Rb₂SrThSe₄ in P2/m was studied in r2SCAN+rVV10, where its electric field gradient V_zz at Sr equals 2.92 ×10²¹ V/m², its EFG asymmetry parameter η at the Sr site equals 0.32, its magnitude of the Sr quadrupole coupling constant equals 21.6 MHz, its highest NQR transition frequency for Sr equals 3.56 MHz, its electric field gradient V_zz at Th equals 17.2 ×10²¹ V/m² and its EFG asymmetry parameter η at the Th site equals 0.94. V₂Mn₃CoGa₂ in R3m was studied in DFT-r2SCAN, where its volume scaling exponent of the magnetic moment equals 1.22 and its bulk modulus −V(∂P/∂V) equals 110 GPa. Within r2SCAN+rVV10, Ag₂RuBr₄F₂ in C2/m is found to have an AFM ordering temperature (T_N) of 43 K, a T_ord (mean field) of 64 K, a Curie–Weiss temperature of -84 K, a spin-wave bandwidth of 17 meV, a max. magnon speed of 11 km s⁻¹ and a velocity of the slowest spin waves of 6.9 km s⁻¹. Within DFT-r2SCAN, RbSr₄(BO₃)₃ in Ama2 is found to have a calculated min. direct gap of 5.10 eV.